Simulation summary

C10H2Cl2O2S2 in P2_1/c by MVS => theoretical smallest direct gap 1.005 eV
Rb6O2ClBr in Cmmm by PBEsol => theoretical smallest direct gap 0.614 eV
CsMg4SbBi2 in P4/mmm by CAM-B3LYP => theoretical smallest direct gap 3.795 eV
PtHgF6 in R-3, -1.6% uniaxial strain along [0001] by r2SCAN => theoretical smallest direct gap 2.277 eV
zinc(II) oxide in P3m1 by vdW-DF3-opt1 => theoretical smallest direct gap 0.640 eV; vs observed: ZnO (P63mc): band gap 3.3 eV (298 K)
AgScSeS in R3m by HSEsol => theoretical smallest direct gap 2.672 eV, hole mass (harmonic mean over directions) 0.318 m_e
Sn2Cd3Se3Te2 in R3m by HSE06 => theoretical smallest direct gap 1.542 eV
C5H8F4N2O in C2/c, biaxially strained by -0.75% in the (001) plane by HSE06+D3(BJ) => theoretical smallest direct gap 6.440 eV
C10H6F6N2O2 in P-1 by GW (G0W0 from r2SCAN) => theoretical smallest direct gap 5.619 eV
Cd4Mg3S2Se5 in R3m by HSE06 => theoretical smallest direct gap 1.277 eV
BaSn2Te3 in P-3m1, ε_[0001] = +1.2%, uniaxial by r2SCAN => theoretical smallest direct gap 0.840 eV
SrO2 in C2/c by LDA => theoretical smallest direct gap 3.181 eV
ordered GaTe0.5Se0.5, two-dimensional crystal by evGW0@r2SCAN => theoretical smallest direct gap 3.002 eV
CdZn2SeTe2 in P3m1 by HSE06 => theoretical smallest direct gap 1.028 eV, hole mass (harmonic mean over directions) 0.280 m_e
SnPtS4 in P3m1, -1% biaxial strain in the (0001) plane by B3LYP => theoretical smallest direct gap 2.683 eV
ScGeNO2 in I2_12_12_1, cell parameters taken from ScHfNO2 by HSE06 => theoretical smallest direct gap 1.937 eV, hole mass (harmonic mean over directions) 1.224 m_e
chalcopyrite magnesium germanium diphosphide by PBEsol => theoretical smallest direct gap 1.292 eV; vs observed: MgGeP2 (sphalerite, F-43m): band gap 2.0 eV
InGeTe3 in R-3, biaxially strained by -4.5% in the (0001) plane by PBEsol0 => theoretical smallest direct gap 1.310 eV
GaAl4As4Sb in I-4m2 by vdW-DF3-opt1 => theoretical smallest direct gap 0.838 eV
C16H11ClO in P1, ε_[010] = +0.75%, uniaxial by rVV10 => theoretical smallest direct gap 2.127 eV
C7H5Cl2NO2 in P-1, on the lattice of C7H5Br2NO2 by vdW-DF3-opt1 => theoretical smallest direct gap 2.766 eV
Sr4ZnCdSi4O2S12 in P-4, ε_[100] = +2%, uniaxial by RS-DDH => theoretical smallest direct gap 5.108 eV
Pb3Be3S2Se4 in Cm by r2SCANh => theoretical smallest direct gap 2.136 eV
Mg4HfSiO8 in P3m1 by r2SCAN => theoretical smallest direct gap 4.995 eV
calcium metagermanate wollastonite in P-1 by PBEsol => theoretical smallest direct gap 3.676 eV
SnGeO3 in R-3, ε_[11-20] = +2%, uniaxial by rev-vdW-DF2 => theoretical smallest direct gap 2.874 eV
Cs2MgSnTe4 in I-42m by HSE06 => theoretical smallest direct gap 2.293 eV, hole mass (harmonic mean over directions) 0.589 m_e
InGaAlSb3 in Cm, +3% strain along [001], no Poisson relaxation by r2SCAN => theoretical smallest direct gap 0.435 eV
FrAg3S2 in P-3m1 by HSE06 => theoretical smallest direct gap 3.303 eV, hole mass (harmonic mean over directions) 0.702 m_e
germanium(IV) sulfide in P4_2/nmc, at 3 GPa by r2SCAN+D3(BJ) => theoretical smallest direct gap 1.802 eV
CuScBrI3 in P1 by HSE06 => theoretical smallest direct gap 3.745 eV
bismuth oxyselenide in I4/mmm, -2.4% strain along [100], no Poisson relaxation by PBEsol+D3(BJ) => theoretical smallest direct gap 1.431 eV